Computed values

Within DFT (LDA), tetragonal TiRhCoAl [No. 99] is found to have a density of states within about 0.2 eV of the Fermi level of 0.637 states/eV per atom and a mean Fermi velocity of 2.667 10⁵ m/s.